Simulation summary

With rev-vdW-DF2, we obtain for the band of the umbrella of CH3 bonded to Si (2 modes per cell) at the reacting site after the step O-H* + SiMe3(OMe) → O-SiMe2(OMe)* + CH4 on hydroxylated (101) face of α-cristobalite SiO₂ with 4.9 OH nm⁻² present as single silanols (cell covering 1.6 square nanometres) (remark: not checked against measurements; the product may have lower forms) an infrared intensity (per cell, field normal to the surface) of 35 km/mol.